- IrCs4O4 [I4/m]: r²SCAN+rVV10 sizes of spin moments (with spin-orbit coupling, Ir) 1.11 μB, sizes of spin moments (with spin-orbit coupling, O) 0.27 μB
- Mo2InLiO8 [C2/c]: r²SCAN mean Bader basin volume (Li) 3.1 Å³, mean Bader basin volume (In) 11.5 Å³, mean Bader basin volume (Mo) 8.9 Å³, mean Bader basin volume (O) 13.1 Å³
- NiTeF6 [R-3]: r²SCAN+U hole mass (in the ab plane) 5.5 m_e, hole mass (along c) 2.3 m_e
- RaSr5O6 [C2/m]: r²SCAN mean Bader charge (Ra) 1.48 e, mean Bader charge (Sr) 1.54 e, mean Bader charge (O) -1.53 e
- Rb3In3RhO8 [R-3m]: r²SCAN mean electron effective mass 2.00 m_e
- RuTaAs [Pnma]: r²SCAN (remark: metallic, and in good metals electrons carry most of the heat) bulk over shear modulus 2.77, longitudinal sound speed 5.35 km/s, transverse sound speed 2.64 km/s, mean sound speed 2.97 km/s, Debye temperature 357 K, minimum lattice thermal conductivity 0.97 W/(m K)
- SnZn2Zr [P4/mmm]: r²SCAN interband ε2 (3 eV) 20, interband ε2 (5 eV) 12
- Tutton salt K2Ni(SeO4)2·6H2O: r²SCAN+U quadrupole coupling size (Ni) 13.8 MHz, highest NQR line (Ni) 6.91 MHz, field gradient Vzz (Se) -1.56 ×10²¹ V/m², field gradient's asymmetry (Se) 0.75